First-principles data

Pd3P2Se6S2 in P-3m1 by r2SCAN+rVV10 -> u_rms,∥c(Pd, 298 K) 0.123 angstrom, Pd RMS displacement ⊥ c at 298 K 0.120 angstrom, u_rms,∥c(P, 298 K) 0.111 angstrom, P RMS displacement ⊥ c at 298 K 0.130 angstrom, u_rms,∥c(Se, 298 K) 0.135 angstrom, Se RMS displacement ⊥ c at 298 K 0.124 angstrom
α-aluminum oxyhydroxide by r2SCAN -> RMS atomic displacement (H, a axis, 298 K) 0.134 angstrom, rms displacement u_rms of H along [010] at T = 298 K 0.135 angstrom, u_rms,∥c(H, 298 K) 0.096 angstrom
Ta2MnSe4 in C2/m by r2SCAN -> RMS atomic displacement (Se, a axis, 298 K) 0.078 angstrom, rms displacement u_rms of Se along [010] at T = 298 K 0.075 angstrom, u_rms,∥c(Se, 298 K) 0.076 angstrom
PtMnSe4 in C2/m by r2SCAN+rVV10 -> RMS atomic displacement (Mn, a axis, 298 K) 0.113 angstrom, rms displacement u_rms of Mn along [010] at T = 298 K 0.088 angstrom, u_rms,∥c(Mn, 298 K) 0.089 angstrom, RMS atomic displacement (Pt, a axis, 298 K) 0.100 angstrom, rms displacement u_rms of Pt along [010] at T = 298 K 0.069 angstrom, u_rms,∥c(Pt, 298 K) 0.076 angstrom